Calculated properties

With r2SCAN shifted to the HSE06 gap, we obtain for orthorhombic Ba1 N1 O1 Y1 [Pca2₁, No. 29] a long-wavelength index of refraction of 2.14, an ε_inf of 4.59, an optical constant n at 589 nm of 2.25, a double refraction at long wavelengths of 0.032, a birefringence value (Δn) at λ = 589 nm of 0.046 and an Abbe number of 13. With r2SCAN+rVV10 shifted to the HSE06 gap, we obtain for orthorhombic As4 Ca3 In2 [Pnnm, No. 58] a long-wavelength index of refraction of 3.22, an ε_inf of 10.4, an optical constant n at 589 nm of 3.71, a double refraction at long wavelengths of 0.115, a birefringence value (Δn) at λ = 589 nm of 0.315 and a threshold energy for direct absorption of 1 per micrometer of 1.06 eV. With r2SCAN+rVV10 shifted to the HSE06 gap, we obtain for monoclinic Ca1 Pb1 S4 Sn2 [P2/m, No. 10] a long-wavelength index of refraction of 3.73, an ε_inf of 13.9, an optical constant n at 589 nm of 4.17, a double refraction at long wavelengths of 0.123, a birefringence value (Δn) at λ = 589 nm of 0.133 and a threshold energy for direct absorption of 1 per micrometer of 0.58 eV. With r2SCAN+rVV10 shifted to the HSE06 gap, we obtain for monoclinic C₁₆H₁₆BrNO₅ [P2₁, No. 4] a long-wavelength index of refraction of 1.75, an ε_inf of 3.06, an optical constant n at 589 nm of 1.79, a double refraction at long wavelengths of 0.149, a birefringence value (Δn) at λ = 589 nm of 0.178 and an Abbe number of 22. Calculations on beta-cobalt pyroarsenate [C2/m, No. 12] with r2SCAN+U shifted to the HSE06 gap yield a long-wavelength index of refraction of 1.86, an ε_inf of 3.45, an optical constant n at 589 nm of 1.89, a double refraction at long wavelengths of 0.020, a birefringence value (Δn) at λ = 589 nm of 0.022 and an Abbe number of 35. Calculations on TlCuF3 [I4/mcm] with r2SCAN shifted to the HSE06 gap yield a long-wavelength index of refraction of 1.87, an ε_inf of 3.50, an optical constant n at 589 nm of 1.94, a double refraction at long wavelengths of 0.062, a birefringence value (Δn) at λ = 589 nm of 0.066 and an Abbe number of 16. Calculations on monoclinic Cl1 Gd1 O4 Se1 [C2/m, No. 12] with r2SCAN shifted to the HSE06 gap yield a long-wavelength index of refraction of 1.80, an ε_inf of 3.25, an optical constant n at 589 nm of 1.83, a double refraction at long wavelengths of 0.115, a birefringence value (Δn) at λ = 589 nm of 0.125 and an Abbe number of 43. With r2SCAN+rVV10 shifted to the HSE06 gap, we obtain for monoclinic Cu1 O5 S2 [C2/c, No. 15] a long-wavelength index of refraction of 1.91, an ε_inf of 3.63, an optical constant n at 589 nm of 2.01, a double refraction at long wavelengths of 0.210, a birefringence value (Δn) at λ = 589 nm of 0.339 and an Abbe number of 8.1. With r2SCAN+U shifted to the HSE06 gap, we obtain for triclinic Cr2 Li5 Mn3 O10 [P1̄, No. 2] a long-wavelength index of refraction of 2.17, an ε_inf of 4.72, an optical constant n at 589 nm of 2.32, a double refraction at long wavelengths of 0.158, a birefringence value (Δn) at λ = 589 nm of 0.331 and an Abbe number of 7.1. Calculations on monoclinic Cl4 Li1 Pb1 Rb1 [P2₁/m, No. 11] with r2SCAN shifted to the HSE06 gap + SOC yield a long-wavelength index of refraction of 1.85, an ε_inf of 3.44, an optical constant n at 589 nm of 1.91, a double refraction at long wavelengths of 0.076, a birefringence value (Δn) at λ = 589 nm of 0.083 and an Abbe number of 22. With r2SCAN shifted to the HSE06 gap, we obtain for hexagonal Cu1 Er3 Ge1 S7 [P6₃, No. 173] a long-wavelength index of refraction of 2.60, an ε_inf of 6.76, an optical constant n at 589 nm of 2.75, a double refraction at long wavelengths of 0.037, a birefringence value (Δn) at λ = 589 nm of 0.054 and an Abbe number of 13. With r2SCAN+rVV10 shifted to the HSE06 gap, we obtain for triclinic C₃₈H₃₂Cl₄Si₂ [P1̄, No. 2] a long-wavelength index of refraction of 1.78, an ε_inf of 3.16, an optical constant n at 589 nm of 1.82, a double refraction at long wavelengths of 0.310, a birefringence value (Δn) at λ = 589 nm of 0.343 and an Abbe number of 23.